Formula; Symmetry; Method; Calculated band gap [eV]
rhombohedral GaPd2RhSc4; R-3m, #166; r2SCAN; 0.0